| Formula | Symmetry | Case | Functional | Result |
|---|---|---|---|---|
| (1 1 0)-oriented thortveitite-type Lu2Si2O7 surface | - | 5.3 Å thick film | GGA-PBEsol | CBM depth below vacuum 2.90 eV |
| monoclinic InAlHgS2Se2 | C2, #5 | neutral Hg vacancy, 35-atom host supercell | r2SCAN+D3(BJ) | total spin magnetic moment of the cell 2 Bohr magnetons; maximum local spin moment 0.320 Bohr magnetons |